Calculated properties

formula & space group & system & method & remark & result \\
\hline
amorphous InZnO_x (In/Zn = 5/1) & - & O atom (bonded to 4 In at 2.21 to 2.29 Å), defect-free, quenched sample 7 & r2SCAN & such values missed their lab check; a learned potential made the glass & ¹⁷O quadrupole coupling C_Q (eQV_zz/h) 2.54 MHz; η$_Q$ 0.36 \\
amorphous GeSe2 & - & reaction Se-Se + CH3OH → Se-OCH3 + H-Se of one molecule with one Se-Se bond, mean over 3 typical bonds & PBE0-D3(BJ) on r2SCAN+rVV10 geometries & the same calculation in r2SCAN+rVV10 missed its lab check on reaction energies; a learned potential made the glass; at some sites it includes a lasting rearrangement of the glass & reaction energy relative to the gas-phase molecule and the pristine glass (negative = exothermic) 1.19 eV \\
amorphous InZnO_x (In/Zn = 1/2) & - & O atom (neighbours Zn at 1.93 Å (which has 4 O), Zn at 1.96 Å (4 O), In at 2.16 Å (6 O), Zn at 2.28 Å (5 O); 3.98 Å from the defect) at an O vacancy (charge 0; the missing O was bonded to 1 In and 3 Zn; nearest metals Zn at 1.5 Å, Zn at 1.7 Å, Zn at 1.8 Å, In at 2.8 Å and In at 2.9 Å) & LAK ΔSCF on r2SCAN geometries & not checked against measurements; a learned potential made the glass & O 1s BE shift vs. mean O BE of the defect-free film -0.19 eV \\
HfSiO$_4$ (amorphous) & - & reaction Si-O + H2S → Si-SH + H-O of one molecule with one Si-O bond, at one 1.61 Å bond picked for a low transition state and for a low product, with the attacked Si bonded to 4 O, and the leaving O to 1 Si and 1 Hf at an angle of 137° to the bond, before the molecule comes & r2SCAN+rVV10 & a learned potential made the glass & net Bader charge of the silicon atom under attack 3.24 e; atoms-in-molecules (AIM) net charge of the leaving oxygen -1.46 e \\
zinc(II) selenide & F$\bar{4}$3m & Cu interstitial at the perfect screw (0°) dislocation, Burgers vector 1/2⟨110⟩, line along ⟨110⟩, lowest core structure found, one defect per 16.0 Å of line & r2SCAN & this method missed its lab check in Si; the core shifts or is rebuilt, so it depends on the defects' spacing & binding energy to the dislocation (positive = attractive) at a Fermi level 0.12 eV above the VBM 1.00 eV; binding energy to the dislocation (positive = attractive) at a Fermi level 1.77 eV above the VBM 1.37 eV \\
amorphous InZnO_x (In/Zn = 1/1) & - & O atom (bonded to 1 In and 3 Zn; 1.83 Å from the defect) at interstitial H (charge +1; as a hydroxyl; nearest metals Zn at 2.5 Å, Zn at 2.6 Å, Zn at 2.6 Å, In at 2.6 Å and In at 2.8 Å) & r2SCAN & such values missed their lab check; a learned potential made the glass & ¹⁷O quadrupole coupling C_Q (eQV_zz/h) -3.10 MHz; η$_Q$ 0.33 \\
bare Cu(100) substrate & - & ordered monolayer of the carboxylic acid C13H10O2 (R-COOH → RCOO* + ½ H2, R = biphenyl-4-yl) & optB88-vdW on rev-vdW-DF2 geometries & not checked against measurements; a small difference, which magnifies errors & grafting energy per additional molecule between grafting densities of 3.94 and 4.51 nm⁻² (negative = favourable) -2.3 eV; grafting energy per additional molecule between grafting densities of 4.51 and 5.26 nm⁻² (negative = favourable) -1.5 eV \\
thermal ALD of ruthenium on the (10$\bar{1}$5) surface of Ru from (η6-ethylbenzene)(η4-1,3-cyclohexadiene)ruthenium(0), then O$_3$, then H$_2$ & - & doses: 10 Pa for 2 s then 100 Pa for 10 s then 100 Pa for 10 s, with 5 s purges, PhEt: ethylbenzene, chd: 1,3-cyclohexadiene & a mean-field microkinetic model on r2SCAN+rVV10//rev-vdW-DF2 (worse than guessing on published processes) & this model missed its lab check; every site acts as a step edge in the model; the precursor already loosens a ligand as it lands; the model has no sink for the precursor's carbon, so any that stays limits growth; unlimited, CVD-like growth from an endless supply of gas, with solid C favoured & net Ru GPC at 300 °C 480 atoms/nm²; net Ru GPC at 400 °C 150 atoms/nm² \\
amorphous In-Zn oxide (In:Zn = 1:3) & - & O atom (bonded to 1 In and 3 Zn; 3.34 Å from the defect) at an O vacancy with one H 2.1 Å away (charge -1; as H on metal; the missing O was bonded to 2 In and 2 Zn; the metals nearest to the vacant site are Zn at 1.7 Å, In at 2.0 Å, Zn at 2.3 Å, In at 2.6 Å and Zn at 2.6 Å) & HSE06 on r2SCAN geometries & such values missed their lab check; a learned potential made the glass; it may ionize in a larger cell; metals trap two of the electrons, and in HSE06 such forms are almost never as stable as charge +1 & ¹⁷O quadrupole coupling C_Q (eQV_zz/h) 2.67 MHz \\
amorphous InGaZnO4 of low density (5.53 g/cm³) & - & O atom (neighbours Ga at 1.82 Å (which has 4 O), Zn at 1.95 Å (4 O), Ga at 1.96 Å (3 O); 3.04 Å from the defect) at an O vacancy (charge 0; the missing O was bonded to 1 In and 2 Ga; nearest metals Ga at 1.5 Å, In at 1.7 Å, Ga at 2.5 Å, Zn at 3.3 Å and In at 3.4 Å) & LAK with a full core hole on r2SCAN geometries & such values missed their lab check; a learned potential made the glass & O K-edge absorption onset shift relative to the same atom without the defect -0.86 eV; shift in the center of gravity of the O K-edge absorption relative to the same atom without the defect 0.36 eV \\
wurtzite AlN & P63mc & Ir on Al's site, net spin 2 μB at charge -2 and 1 μB at charge -3, in a metastable form at charge -3 & HSE06 & - & (3-/2-) charge transition level above the VBM 5.11 eV; (3-/2-) charge transition level below the CBM 0.49 eV \\
reaction Al(iPr-amd)(CH3)* → Al(iPr-amd)* + CH3* on Al-terminated NiAl(100) & - & iPr-amd: N,N'-diisopropylacetamidinate & RPBE//rev-vdW-DF2 & this method puts whole depositions too far uphill & energy of reaction with all species adsorbed separately 0.04 eV \\
amorphous 1:4:1 indium-gallium-zinc oxide & - & Ga atom (bonded to 4 O at 1.82 to 1.88 Å) (the highest in coupling of 3 such), defect-free, quenched sample 3 & r2SCAN & such values missed their lab check; a learned potential made the glass & ⁷¹Ga quadrupolar coupling constant C_Q 20.9 MHz; η$_Q$ 0.69 \\
an interstitial O2 molecule in amorphous In-Ga-Zn oxide (In:Ga:Zn = 3:1:2) & - & at a site beside a void where it rests at charge 0 as a triplet O2 molecule, with O bonded to Zn at 2.27 Å, and O bonded to Zn at 2.13 Å, Fermi level at the conduction band minimum, against O2 gas & r2SCAN & a learned potential made the glass; not checked against measurements, and a related check on crystals missed; without dispersion; one site in one model; in a larger cell the conduction band may take its electrons; includes a lasting rearrangement of the glass & ΔE$_f$ (charge -2) 0.17 eV \\
beta-carborundum & - & scandium-on-silicon substitution, 3C polytype, charge 0, spin 1/2, about C3v symmetry, nucleus: Sc with 4 C at 2.10 to 2.17 Å, part of the defect, 2.17 Å from the atom with the most spin & HSE06 & transition-metal guests' couplings missed their lab check & a$_{iso}$(⁴⁵Sc) 47.2 MHz; anisotropic hyperfine constant b of ⁴⁵Sc (A∥ = a + 2b) 32.3 MHz \\
zinc-blende gallium(III) phosphide & F$\bar{4}$3m & zinc–vacancy defect pair (Zn$_{\mathrm{Ga}}$–V$_{\mathrm{P}}$), charge +2, atom: Ga with 3 P at 2.29 to 2.30 Å, 2.9 Å from the defect & HSE06 ΔSCF on r2SCAN geometries & such values missed their lab check, which had only other elements; one k-point can split like atoms by about 0.3 eV & Ga 2p core-level shift relative to the perfect crystal 1.25 eV \\
bulk crystalline PbF$_2$ & Fm-3m & etch reaction PbF2(s) + PMe3(g) → PbF2(PMe3)(g) & r2SCAN+rVV10 & - & overall reaction energy per atom removed 1.52 eV \\
Sn_Al at the Σ5 (310)[001] STGB of CsCl-type RhAl & - & substituting for Al 1.9 Å from the boundary plane, one solute atom per 0.84 nm² & r2SCAN & not checked against measurements & bulk-to-segregation-site energy difference for the solute, substitutional in bulk RhAl as reference (negative = exothermic segregation) -1.10 eV \\
N on As's site with added H near the interface of Al2O3 on As-terminated In0.5Ga0.5As(001) & - & 3.8 Å into the In0.5Ga0.5As from interface 1, the upper As-terminated (001) face of In0.5Ga0.5As against Al2O3 & r2SCAN & one site in one model; not checked against measurements & E$_{bind}$ of H (isolated-atom reference, positive = stable against loss of the atom), same charge 0 with and without the atom 2.55 eV; H BE w.r.t. isolated atom (Fermi level at In$_{0.5}$Ga$_{0.5}$As VB maximum, positive = bound) 3.00 eV; H removal energy referenced to the free atom at E$_F$ = (E$_c$ + E$_v$)/2 of In$_{0.5}$Ga$_{0.5}$As (positive if bound) 2.91 eV; binding energy with respect to free atomic hydrogen for a Fermi level at the In$_{0.5}$Ga$_{0.5}$As conduction-band edge (positive means favourable) 2.81 eV \\
rhombohedral perovskite lanthanum aluminum oxide & - & titanium-on-aluminum substitution, net spin 0 μB at charge +1 and 1 μB at charge 0 & HISS & - & mass-weighted displacement ΔQ between charge states +1 and 0 1.83 amu^½ Å; maximum displacement of any atom between the q = +1 and q = 0 geometries 0.10 Å \\
amorphous In-Ga oxide (In:Ga = 1:5) & - & Ga atom (bonded to 5 O; to 4 O without the defect; 3.67 Å from the defect) at an O vacancy holding one H (charge +1; as H on metal; the missing O was bonded to 1 In and 2 Ga; nearest metals Ga at 1.8 Å, In at 2.3 Å, Ga at 3.0 Å, Ga at 3.6 Å and Ga at 3.7 Å) & HSE06 on r2SCAN geometries & such values missed their lab check; a learned potential made the glass; includes a lasting rearrangement of the glass & ⁷¹Ga quadrupolar coupling constant C_Q -14.0 MHz \\
amorphous In-Ga-Zn oxide (In:Ga:Zn = 2:1:3) & - & O atom (of a hydroxyl; neighbours Ga at 2.04 Å (which has 5 O), Zn at 2.17 Å (6 O), In at 2.36 Å (5 O); H at 0.972 Å; 0.97 Å from the defect) at interstitial H (charge +1; as a hydroxyl; nearest metals Ga at 2.5 Å, In at 2.5 Å, Ga at 2.8 Å, Zn at 2.9 Å and In at 2.9 Å) & LAK on r2SCAN geometries & such values missed their lab check; a learned potential made the glass & ¹⁷O quadrupole coupling C_Q (eQV_zz/h) -6.81 MHz; η$_Q$ 0.50 \\
fluorinated β-phase Ga$_2$O$_3$(010) with 11.6 F per square nanometre & - & ligand transfer F* + CH3OH → OCH3* + HF, which hands OCH3 to a top Ga atom (originally bonded to 3 F and 2 O), 1.37 nm² cell & transition-state theory on ωB97M-V//r2SCAN+rVV10 & r2SCAN+rVV10 missed its lab check on barriers; the products lie above the transition state; the surface is metastable, as it has a lower form & log10 of the unimolecular rate constant in s⁻¹ at 150 °C, adsorbed state to transition state 0.0; log10 of the unimolecular rate constant in s⁻¹ at 250 °C, adsorbed state to transition state 2.6; log10 of the unimolecular rate constant in s⁻¹ at 350 °C, adsorbed state to transition state 4.3 \\
shorted metal-ferroelectric-metal structure of Pca2_1 Hf$_{0.5}$Zr$_{0.5}$O$_2$(001) with Mo(110) as top and bottom electrodes & - & 8 cation planes thick, ordered alloy, bcc Mo strained to fit the film, abrupt single-domain model, polarization counted from cubic fluorite, with Mg in place of all the outermost cations and 1 O removed for each outermost cation at its top interface, at the bottom electrode & PBEsol with a finer k-mesh on r2SCAN+rVV10 geometries & the same calculation in r2SCAN+rVV10 missed its lab check; includes any change in the interface's bonding & change in electron barrier height on polarisation reversal (pointing away from the electrode minus towards it) 0.30 eV \\